Calculated properties

Cu5Co6Ga (space group Cmmm, no. 65) was studied in DFT-HSE06 (remark: doubtful: it relaxed to a cell whose proportions differ from the given one's by over 8%), where its computed band gap equals 0.0 eV.

HfZrSi2 (space group P4/mmm, no. 123) was studied in DFT (LDA), where its density of states within about 0.2 eV of the Fermi level equals 0.249 states/eV per atom and its mean Fermi velocity equals 3.811 10⁵ m/s.